r2SCAN+rVV10 shifted to the HSE06 gap predicts that Li2Cs2P2S6 [C2/m, monoclinic] has a RI at 589 nm (33° from the c axis) of 2.01, a n(589 nm) at 42° from the a axis of 2.05 and a refractive index nb at 589 nm of 2.11. r2SCAN+U shifted to the HSE06 gap predicts that NiCo3P4O16 [Pm, monoclinic] has a refractive index nb at 589 nm of 2.10, a refractive index (589 nm, nearly ⊥ bc plane) of 2.49 and a RI at 589 nm (8° from the c axis) of 2.85. r2SCAN shifted to the HSE06 gap predicts that Er2OS2 [P2_1/c, monoclinic] has a n(589 nm) at 47° from the a axis of 2.41, a RI at 589 nm (38° from the c axis) of 2.49 and a refractive index nb at 589 nm of 2.49. r2SCAN shifted to the HSE06 gap predicts that BeBa2N2 [I4/mmm, tetragonal] has an ordinary refractive index at 589 nm of 2.54 and an index of refraction along c at a wavelength of 589 nm of 3.28. r2SCAN shifted to the HSE06 gap+SOC gives Np3KCs2O12 [R-3m, rhombohedral] an ordinary refractive index at 589 nm of 2.28 and an index of refraction along c at a wavelength of 589 nm of 2.01. r2SCAN+rVV10 shifted to the HSE06 gap predicts that BaICl [Pnma, orthorhombic] has a na(589 nm) of 1.99, a refractive index nb at 589 nm of 2.00 and an index of refraction along c at a wavelength of 589 nm of 1.98. r2SCAN shifted to the HSE06 gap gives Ho2SiO4Se [Pbcm] a na(589 nm) of 2.25, a refractive index nb at 589 nm of 2.25 and an index of refraction along c at a wavelength of 589 nm of 2.21. r2SCAN+rVV10 shifted to the HSE06 gap gives C4H2BrIN2 [Pnma, orthorhombic] a na(589 nm) of 2.05, a refractive index nb at 589 nm of 1.69 and an index of refraction along c at a wavelength of 589 nm of 2.20. r2SCAN+rVV10 shifted to the HSE06 gap predicts that CdNa2TeS [P3m1, trigonal] has an ordinary refractive index at 589 nm of 2.61 and an index of refraction along c at a wavelength of 589 nm of 2.49. r2SCAN shifted to the HSE06 gap+SOC predicts that MgTlCsBr4 [P2_1/m, monoclinic] has a refractive index nb at 589 nm of 1.87, a refractive index (589 nm, nearly ⊥ bc plane) of 1.92 and a RI at 589 nm (8° from the c axis) of 1.94. r2SCAN+rVV10 shifted to the HSE06 gap gives BeHgTe2 [P-4m2, tetragonal] an ordinary refractive index at 589 nm of 3.50 and an index of refraction along c at a wavelength of 589 nm of 3.59. r2SCAN+rVV10 shifted to the HSE06 gap gives CsSmTiS4 [P21/m] a refractive index n for 589 nm light polarised normal to (001) of 2.35, a refractive index nb at 589 nm of 2.40 and a na(589 nm) of 2.49. r2SCAN+rVV10 shifted to the HSE06 gap gives BiNpBr6 [C2/m] a refractive index nb at 589 nm of 2.11, a n(589 nm) at 54° from the a axis of 2.18 and a RI at 589 nm (36° from the c axis) of 2.49. r2SCAN+rVV10 shifted to the HSE06 gap predicts that Pb2LiBrCl4 [C2/m, monoclinic] has a RI at 589 nm (24° from the c axis) of 2.13, a refractive index nb at 589 nm of 2.31 and a n(589 nm) at 47° from the a axis of 2.32. r2SCAN+rVV10 shifted to the HSE06 gap predicts that AgRb2AsS4 [Fddd, orthorhombic] has a na(589 nm) of 2.19, a refractive index nb at 589 nm of 2.07 and an index of refraction along c at a wavelength of 589 nm of 2.06. r2SCAN+U shifted to the HSE06 gap predicts that 3R-CrAgO2 has an ordinary refractive index at 589 nm of 2.57 and an index of refraction along c at a wavelength of 589 nm of 2.48. r2SCAN+rVV10 shifted to the HSE06 gap predicts that C11H18CdO10 [P-1] has a n(589 nm) at 32° from the a axis of 1.52, a RI at 589 nm (36° from the c axis) of 1.75 and an index of refraction at 589 nm for light polarized almost perpendicular to the ac-plane of 1.77. r2SCAN+rVV10 shifted to the HSE06 gap predicts that PaCaCs2S4 [P2/m, monoclinic] has a refractive index at 589 nm approximately along c* of 2.17, a refractive index nb at 589 nm of 2.19 and a n(589 nm) at 5° from the a axis of 2.22. r2SCAN+rVV10 shifted to the HSE06 gap predicts that CsSrBr2Cl [P4/mbm] has an ordinary refractive index at 589 nm of 1.69 and an index of refraction along c at a wavelength of 589 nm of 1.68. r2SCAN+rVV10 shifted to the HSE06 gap gives YHI2 [R3m] an ordinary refractive index at 589 nm of 2.44 and an index of refraction along c at a wavelength of 589 nm of 2.40. r2SCAN+rVV10 shifted to the HSE06 gap predicts that Cs3Cu2Cl7 [Ccce] has a na(589 nm) of 1.99, a refractive index nb at 589 nm of 2.37 and an index of refraction along c at a wavelength of 589 nm of 1.99. r2SCAN shifted to the HSE06 gap gives Nb3PuK2O12 [R-3m, rhombohedral] an ordinary refractive index at 589 nm of 2.35 and an index of refraction along c at a wavelength of 589 nm of 2.34. r2SCAN shifted to the HSE06 gap predicts that orthorhombic perovskite RhSmO3 has a na(589 nm) of 2.97, a refractive index nb at 589 nm of 2.79 and an index of refraction along c at a wavelength of 589 nm of 2.87. r2SCAN+rVV10 shifted to the HSE06 gap predicts that C17H16N4 [Pc, monoclinic] has a refractive index nb at 589 nm of 5.94, a RI at 589 nm (4° from the c axis) of 1.11 and a refractive index (589 nm, nearly ⊥ bc plane) of 2.18.